First-principles data

Within HSE06 hybrid DFT, the (100) surface of La4SSe5 (space group Immm) (4.3 Å film) is found to have an ionization potential of 5.96 eV. A thin film exposing the (100) face of MgBiS2Br (slab thickness of about 13 Å, surface indexed in the ordered cell) was studied in DFT (PBEsol), where its ionization potential equals 5.23 eV. Within HSE06 hybrid DFT, the Ga5P2Sb3(11-20) surface (space group R3m, rhombohedral) (8.3 Å thick) is found to have an ionization potential of 5.16 eV. A sheet of orthorhombic SiP2 (space group Pnma) (1 layer) was studied in r²SCAN+D3(BJ), where its ionization potential equals 5.88 eV. A 2D sheet of HfZr3S8 (space group R-3m, rhombohedral) (1-layer slab) was studied in TASK, where its ionization potential equals 6.91 eV. A (100) slab of stishovite (SiO2) (space group P42/mnm, tetragonal) (8.4 Å thick) was studied in DFT-LDA, where its ionization potential equals 8.94 eV. As measured, SiO2 (amorphous) has an ionisation energy of 9.4 eV. the SnGe3(100) surface (space group C2, monoclinic) (H-capped slab of thickness 4.2 Å) was studied in BEEF-vdW, where its ionization potential equals 5.17 eV. Within r2SCAN meta-GGA, the Cs5HBr4(001) surface (space group I4/mmm, tetragonal) (17.6 Å thick) is found to have an ionization potential of 3.97 eV. the SrMgH4(010) surface (space group Cmc21, orthorhombic) (19.9 Å thick) was studied in DFT (PBEsol), where its ionization potential equals 4.72 eV. the VNbO4(001) surface (space group I41/a, tetragonal) (7.6 Å thick) was studied in r2SCAN meta-GGA, where its ionization potential equals 5.06 eV. Within r²SCAN+rVV10, the GaAlP2(11-20) surface (space group R-3m, rhombohedral) (7.7 Å thick) is found to have an ionization potential of 5.38 eV. The (001) surface of Na4SnSe4 (space group P-421c) (7.3 Å film) was studied in WC, where its ionization potential equals 5.71 eV.